DFT results

rev-vdW-DF2 gives TiVPtTe<sub>6</sub> (No. 8) an atomic volume of 26.4 Å³/atom. MACE-MPA-0 (machine-learned potential) predicts that AgMn<sub>2</sub>GaTe<sub>4</sub> (No. 121) (remark: not the ground state) has an atomic volume of 32.2 Å³/atom. DFT (r2SCAN) predicts that Cs<sub>2</sub>CrClBr<sub>5</sub> (No. 107) has an atomic volume of 33.3 Å³/atom. BEEF-vdW gives Sr2GeO4 (I4/mmm) an atomic volume of 13.6 Å³/atom. DFT (r2SCAN) gives RuIrNi<sub>4</sub>Al<sub>2</sub>C (No. 123) (+1.2% [110] uniaxial strain) an atomic volume of 11.7 Å³/atom. hybrid DFT (HSE06) predicts that TaNb<sub>2</sub>Mo<sub>2</sub>W<sub>6</sub> (No. 8) (-2% biaxial strain parallel to (100)) has an atomic volume of 15.8 Å³/atom. DFT (PBEsol) gives LaPtAlO<sub>6</sub> (No. 149) an atomic volume of 12.8 Å³/atom. PET-OMat-S (machine-learned potential) predicts that Rb<sub>2</sub>AgBiBr<sub>6</sub> (No. 225) (-1% [111] uniaxial strain) has an atomic volume of 37.1 Å³/atom. r²SCAN+rVV10 predicts that Sc2C (P-3m1) (-0.75% biaxial strain in the (0001) plane) has an atomic volume of 17.6 Å³/atom. GAM predicts that Rb<sub>2</sub>Li<sub>4</sub>UO<sub>6</sub> (No. 164) has an atomic volume of 14.8 Å³/atom. rSCAN gives Hf2VPt (P4/mmm) an atomic volume of 17.5 Å³/atom. MACE-MPA-0 (machine-learned potential) gives SbGaO<sub>3</sub> (No. 160) an atomic volume of 13.4 Å³/atom.